Computed values

We ran DFT (r2SCAN) on tetragonal ScYN2 (No. 123) (remark: without LO-TO splitting) and found that its highest zone-center phonon frequency is 538 cm⁻¹.
We ran PET-MAD-S 1.6 (machine-learned potential) on monoclinic ordered W0.5Mo0.5O3 (No. 11) (remark: without LO-TO splitting) and found that its highest zone-center phonon frequency is 1009 cm⁻¹.
When WGe2 (I4/mmm) (+1% biaxial strain in the (100) plane) is calculated with DFT (PBEsol) (remark: without LO-TO splitting), the highest zone-center phonon frequency is 262 cm⁻¹.
When cubic PbSrTi2O6 (No. 225) is calculated with MACE-MPA-0 (machine-learned potential) (remark: without LO-TO splitting), the highest zone-center phonon frequency is 779 cm⁻¹.